Formula; Symmetry; System; Method; Result
CuV2O6; P-1, no. 2; gap: HSE06, wavelength: 589, thickness: 500; an independent-particle absorption spectrum (r2SCAN+U, shifted to HSE06's gap); "calculated absorption onset relative to the band gap 0.41 eV; real refractive index (589 nm) 2.29; Δn(589 nm) 0.252"
ZrNiAl-type LaPdSn; -; -; r²SCAN; "rigidity modulus 41 GPa; Young's modulus E 107 GPa"